the reaction Rh(Me-amd)(CO)2* + O* → Rh(Me-amd)(CO)* + CO2* on Rh(111) precovered with 10.2 O per nm², 1.57 nm² cell, Me-amd: N,N'-dimethylacetamidinate by optB88-vdW//rev-vdW-DF2 (remark: the same calculation in rev-vdW-DF2 missed its lab check on clean surfaces' barriers; the barrier may be too high, as the path starts above the reactants' lowest state; the barrier may be too low, as DFT didn't follow the whole path; a lower path may have been missed; DFT didn't follow the whole path) → activation energy Ea (reference: reactants adsorbed separately) 1.29 eV